Computed values

r²SCAN gives an O atom (bonded to 1 In and 2 Ga; 2.55 Å from the defect) at interstitial H (charge -1; as H on metal; nearest metals Ga at 1.6 Å, Zn at 1.8 Å, Ga at 2.9 Å, In at 3.0 Å and Ga at 3.2 Å) in InGaZnO4 (amorphous) (remark: not checked against measurements; a learned potential made the glass; usually not the lowest form at this charge; without the cell's charged background, about 0.2 eV higher per unit of positive charge; with the core hole its sign may differ) an initial-state O 1s core-level binding energy shift relative to the O average in the defect-free film of -0.16 eV and an initial-state O 1s core-level binding energy shift relative to the same atom in the defect-free structure of -0.05 eV.